At the r2SCAN+rVV10 level, the (11-20) face of CsAgSe in P6_3/mmc shows a γ_surf of 0.41 J m-2.